crystal	space group	theory	magnetic moment per atom [μB per atom]
Ni2CuSi	Fm-3m	r²SCAN	0.00